Simulation summary

C7H12O10SZn [Cc]; r2SCAN+rVV10; ratio of bulk modulus to shear modulus: 3.98; longitudinal wave velocity: 4.45 km s⁻¹; speed of sound (transverse waves): 1.93 km s⁻¹; Debye velocity: 2.18 km s⁻¹; T_D: 308 K; minimum lattice thermal conductivity κ_min: 1.0 W/(m K)
Ba2IrPdAl4 [Amm2]; DFT (r2SCAN) (remark: metallic, and in good metals electrons carry most of the heat); ratio of bulk modulus to shear modulus: 1.99; longitudinal wave velocity: 4.10 km s⁻¹; speed of sound (transverse waves): 2.25 km s⁻¹; Debye velocity: 2.51 km s⁻¹; T_D: 257 K; minimum lattice thermal conductivity κ_min: 0.57 W/(m K)
Pt-Au-Zn compound PtAu5Zn6 [Immm]; DFT (r2SCAN) (remark: metallic, and in good metals electrons carry most of the heat); ratio of bulk modulus to shear modulus: 7.18; longitudinal wave velocity: 3.43 km s⁻¹; speed of sound (transverse waves): 1.17 km s⁻¹; Debye velocity: 1.34 km s⁻¹; T_D: 160 K; minimum lattice thermal conductivity κ_min: 0.52 W/(m K)
Zr-Co-Ni-In compound ZrCoNiIn [F-43m]; DFT (r2SCAN) (remark: metallic, and in good metals electrons carry most of the heat); ratio of bulk modulus to shear modulus: 1.81; longitudinal wave velocity: 5.43 km s⁻¹; speed of sound (transverse waves): 3.07 km s⁻¹; Debye velocity: 3.41 km s⁻¹; T_D: 406 K; minimum lattice thermal conductivity κ_min: 1.0 W/(m K)
La2FeGe4 (lanthanum iron germanide) [Amm2]; DFT (r2SCAN) (remark: metallic, and in good metals electrons carry most of the heat); ratio of bulk modulus to shear modulus: 1.70; longitudinal wave velocity: 4.49 km s⁻¹; speed of sound (transverse waves): 2.58 km s⁻¹; Debye velocity: 2.86 km s⁻¹; T_D: 303 K; minimum lattice thermal conductivity κ_min: 0.68 W/(m K)
BaCaCuS3 (barium calcium copper sulfide) [C2/m]; DFT (r2SCAN); ratio of bulk modulus to shear modulus: 2.10; longitudinal wave velocity: 3.94 km s⁻¹; speed of sound (transverse waves): 2.13 km s⁻¹; Debye velocity: 2.37 km s⁻¹; T_D: 245 K; minimum lattice thermal conductivity κ_min: 0.55 W/(m K)
Ti-Sn compound Ti7Sn4 [R-3m]; DFT (r2SCAN) (remark: metallic, and in good metals electrons carry most of the heat); ratio of bulk modulus to shear modulus: 2.24; longitudinal wave velocity: 5.10 km s⁻¹; speed of sound (transverse waves): 2.70 km s⁻¹; Debye velocity: 3.02 km s⁻¹; T_D: 335 K; minimum lattice thermal conductivity κ_min: 0.81 W/(m K)
CoPt2Ge4 (cobalt platinum germanide) [C2/m]; DFT (r2SCAN) (remark: metallic, and in good metals electrons carry most of the heat); ratio of bulk modulus to shear modulus: 1.86; longitudinal wave velocity: 4.62 km s⁻¹; speed of sound (transverse waves): 2.58 km s⁻¹; Debye velocity: 2.87 km s⁻¹; T_D: 340 K; minimum lattice thermal conductivity κ_min: 0.86 W/(m K)
SrGa2O4 [I-42d]; DFT (r2SCAN); ratio of bulk modulus to shear modulus: 2.56; longitudinal wave velocity: 5.53 km s⁻¹; speed of sound (transverse waves): 2.80 km s⁻¹; Debye velocity: 3.14 km s⁻¹; T_D: 394 K; minimum lattice thermal conductivity κ_min: 1.1 W/(m K)
Sr-Mg-In compound Sr6MgIn [I4/mmm]; DFT (r2SCAN) (remark: metallic, and in good metals electrons carry most of the heat); ratio of bulk modulus to shear modulus: 1.48; longitudinal wave velocity: 3.23 km s⁻¹; speed of sound (transverse waves): 1.92 km s⁻¹; Debye velocity: 2.13 km s⁻¹; T_D: 178 K; minimum lattice thermal conductivity κ_min: 0.31 W/(m K)
NbMnB2 (niobium manganese boride) [Pnma]; DFT (r2SCAN) (remark: metallic, and in good metals electrons carry most of the heat); ratio of bulk modulus to shear modulus: 1.43; longitudinal wave velocity: 8.31 km s⁻¹; speed of sound (transverse waves): 5.00 km s⁻¹; Debye velocity: 5.53 km s⁻¹; T_D: 768 K; minimum lattice thermal conductivity κ_min: 2.2 W/(m K)
Mg-Cu-Ag-Al compound MgCuAgAl [F-43m]; DFT (r2SCAN) (remark: metallic, and in good metals electrons carry most of the heat); ratio of bulk modulus to shear modulus: 2.30; longitudinal wave velocity: 5.08 km s⁻¹; speed of sound (transverse waves): 2.66 km s⁻¹; Debye velocity: 2.98 km s⁻¹; T_D: 356 K; minimum lattice thermal conductivity κ_min: 0.94 W/(m K)
MnIn2CrO6 [P1]; r2SCAN+U; ratio of bulk modulus to shear modulus: 2.31; longitudinal wave velocity: 6.65 km s⁻¹; speed of sound (transverse waves): 3.48 km s⁻¹; Debye velocity: 3.89 km s⁻¹; T_D: 518 K; minimum lattice thermal conductivity κ_min: 1.5 W/(m K)
Ba-Zn-Ga compound Ba4Zn3Ga5 [P-6m2]; DFT (r2SCAN) (remark: metallic, and in good metals electrons carry most of the heat); ratio of bulk modulus to shear modulus: 1.97; longitudinal wave velocity: 3.49 km s⁻¹; speed of sound (transverse waves): 1.92 km s⁻¹; Debye velocity: 2.14 km s⁻¹; T_D: 208 K; minimum lattice thermal conductivity κ_min: 0.44 W/(m K)
Zr2Ni6Si (zirconium nickel silicide) [C2/m]; DFT (r2SCAN) (remark: metallic, and in good metals electrons carry most of the heat); ratio of bulk modulus to shear modulus: 2.37; longitudinal wave velocity: 6.17 km s⁻¹; speed of sound (transverse waves): 3.21 km s⁻¹; Debye velocity: 3.59 km s⁻¹; T_D: 457 K; minimum lattice thermal conductivity κ_min: 1.3 W/(m K)
Sr3SnSe4 (strontium tin selenide) [P4/mmm]; r2SCAN+rVV10; ratio of bulk modulus to shear modulus: 1.67; longitudinal wave velocity: 4.23 km s⁻¹; speed of sound (transverse waves): 2.44 km s⁻¹; Debye velocity: 2.71 km s⁻¹; T_D: 261 K; minimum lattice thermal conductivity κ_min: 0.53 W/(m K)